First-principles data

Q: What does r2SCAN on r2SCAN+rVV10 geometries give for a Cl atom (in BCl2; bonded to B, and to Mo of the surface) of reacted BCl3 (split into BCl2 (on Mo and O) and Cl (on Mo)) on half-monolayer (2×1) phase of O in triply coordinated sites on Mo(110) (surface coverage 0.89 nm⁻²) (remark: other products may be lower)?
A: The ground-state QTAIM charge of Cl is -0.69 e, the Bader charge of Cl with the core hole (hole charge included) is -0.08 e and the Bader electrons gained by the adsorbate upon core-hole creation (overestimates the charge transfer) is 0.42.

Task: estimate the r2SCAN on r2SCAN+rVV10 geometries result for a Cl atom (bonded to Al and 2 Ru of the surface) of reacted SiH3Cl (split into SiH (on Ru), 2 × H (on Ru) and Cl (on Al and Ru)) on bare RuAl(110) (coverage 1.00 per nm²) (remark: other products may be lower).
Answer: ground-state QTAIM charge of Cl -0.64 e, Bader charge of Cl with the core hole (hole charge included) -0.12 e and Bader electrons gained by the adsorbate upon core-hole creation (overestimates the charge transfer) 0.57